Calculated properties

Task: estimate the rev-vdW-DF2 result for Na₂BaH₃I (#107).
Answer: enthalpy of formation -0.6 eV per atom

Q: What does r2SCAN+rVV10 give for NiBi6Br (Cm)?
A: The enthalpy of formation is -0.1 eV per atom.

Task: estimate the r2SCAN result for Cs2LiGaF6 (Fm-3m).
Answer: enthalpy of formation -3.0 eV per atom

Task: estimate the r2SCAN result for KCO2(NO3) (Cm).
Answer: enthalpy of formation -1.1 eV per atom

Q: What does HSE06 give for calcium mercury tin oxide (CaHgSn₂O₆) (#146)?
A: The enthalpy of formation is -1.7 eV per atom.

Q: What does rev-vdW-DF2 give for SnSb2Br2 (R-3m)?
A: The enthalpy of formation is -0.4 eV per atom.

Q: What does r2SCAN give for Cs₂LiSbS₄ (#5)?
A: The enthalpy of formation is -1.1 eV per atom.

Q: What does r2SCAN+rVV10 give for potassium magnesium tin selenide (K₂MgSnSe₄) (#121)?
A: The enthalpy of formation is -1.2 eV per atom.

Task: estimate the r2SCAN+rVV10 result for Ga₂IBr (#38).
Answer: enthalpy of formation -0.5 eV per atom

Q: What does BEEF-vdW give for TiMo2 (I4/mmm)?
A: The enthalpy of formation is -0.1 eV per atom.

Task: estimate the r2SCAN result for potassium ruthenium arsenide (KRu₂As₂) (#139).
Answer: enthalpy of formation -0.5 eV per atom

Task: estimate the r2SCAN result for potassium copper selenide (KCu₄Se₄) (#164).
Answer: enthalpy of formation -0.4 eV per atom

Q: What does r2SCAN+rVV10 give for LuSbO3 (P4/nmm)?
A: The enthalpy of formation is -2.7 eV per atom.

Task: estimate the r2SCAN result for YNiIr3Zn (P-6m2).
Answer: enthalpy of formation -0.4 eV per atom

Q: What does PBEsol give for BiCuO2 (P21/m)?
A: The enthalpy of formation is -0.9 eV per atom.

Task: estimate the r2SCAN result for PrZrO₂N (#14).
Answer: enthalpy of formation -3.0 eV per atom

Q: What does r2SCAN+rVV10 give for hexagonal elpasolite Cs₂NaAlF₆?
A: The enthalpy of formation is -3.5 eV per atom.

Task: estimate the r2SCAN result for MgZn (P213).
Answer: enthalpy of formation 0.0 eV per atom
Experiment gives MgZn (phase not stated) a formation enthalpy of -17.6 kJ/mol.

Task: estimate the HSE06+D3 result for alpha-cadmium indium selenide.
Answer: enthalpy of formation -0.7 eV per atom

Q: What does r2SCAN give for lutetium aluminum boride (LuAl₂B₆) (#191)?
A: The enthalpy of formation is -0.3 eV per atom.

Q: What does r2SCAN give for LiMg (Fd-3m)?
A: The enthalpy of formation is 0.0 eV per atom.

Task: estimate the r2SCAN+rVV10 result for rubidium barium arsenide (RbBaAs) (#189).
Answer: enthalpy of formation -0.9 eV per atom

Task: estimate the r2SCAN+rVV10 result for thallium vanadium oxide (Tl₈V₂O₉) (#147).
Answer: enthalpy of formation -1.4 eV per atom

Task: estimate the r2SCAN result for LiCd₂SbTe (#160).
Answer: enthalpy of formation -0.5 eV per atom